According to HISS, diiron silicide (space group P-3m1) (+1% biaxial (0001) strain at constant perpendicular cell length) has a magnetic moment of 1.69 μB per atom.
At the PBEsol+DMFT level, T′-phase lanthanum cuprate (ε_biax = -2% in the (001) plane) shows a maximum dynamically screened moment of a d shell in the paramagnetic state of 0.166 Bohr magnetons, an instantaneous d-shell moment (maximum over sites) of 0.750 Bohr magnetons and an effective mass enhancement of 1.564.
According to SevenNet-0 (machine-learned potential), Sc6As3TeSe2 (space group C2/m) has a formation energy per atom of -1.47 eV per atom.
According to MACE-MPA-0 (machine-learned potential), CdHg2In3Sb3Se3 (space group Cm) (at the lattice parameters of CdHg2In3Sb3S3) (remark: without LO-TO splitting) has a highest phonon wavenumber at q = 0 (without LO–TO splitting) of 195 1/cm.
According to DFT (LDA), Ca3La3As2PS3 (space group Cm) has a formation energy per atom of -1.87 eV per atom.
According to PET-OMat-S (machine-learned potential), WRu5Al4 (space group P4/mmm) has a Voigt–Reuss–Hill shear modulus of 94.23 GPa, an E_VRH of 245.4 GPa, a c11 of 288.6 GPa, a c12 of 142.4 GPa, a c13 of 176.5 GPa and a c33 of 302.0 GPa.
At the DFT (r2SCAN) level, Sn2Ge3S2Se3 (space group R3m) (at 1 gigapascals) (remark: without LO-TO splitting) shows a highest phonon wavenumber at q = 0 (without LO–TO splitting) of 257 1/cm.
At the rev-vdW-DF2 level, ZnGa2STe2Se (space group P1) (ε_biax = -1.6% in the (100) plane) shows a V/N of 26.6 A^3/atom.
At the DFT (r2SCAN) level, TiMo3S5Te3 (space group P3m1) (remark: doubtful: it includes the strain energy of another functional's geometry) shows a formation energy per atom of -0.77 eV per atom.
According to HISS, SnGe4C (space group I-4m2) (at 3 gigapascals) has a frequency of the lowest Γ-point optical mode (negative values denote imaginary frequencies) of 62.85 1/cm.
At the DFT-PBEsol level, ordered In0.25Al0.75Sb (space group I-42m) (remark: without LO-TO splitting) shows a highest phonon wavenumber at q = 0 (without LO–TO splitting) of 322 1/cm.
According to DFT-PBEsol, Ba6Na2CdIn3 (space group Immm) has a mean bond length at the Na site for 8-fold coordination of 3.727 Å.